Computed values

| formula | symmetry | method | result |
|---|---|---|---|
| InSr2N(001) surface | Cmcm | r2SCAN+rVV10 | γ_surf 0.7 J/m^2 |
| As in Ga32In4N36 | - | VASP (HSE06 on PBE+U geometries) | energy of the defect level above the VB edge 0.4546 eV; hole capture barrier height 0.0282 eV; emitted photon energy hν 2.05 eV; electron radiative capture coefficient 5.51 10⁻¹³ cm³/s |
| Cu12La5Ba2 | R-3m | DFT (r2SCAN) | E_f -0.2 eV per atom |
| Al2O3: α-Al2O3 with 1 C and 2 Ga added, and 1 Al and 1 O removed, in charge state −1, structure 12e3c4 | - | Our DFT code (PBEsol) | ΔE vs. initial structure -0.68 eV |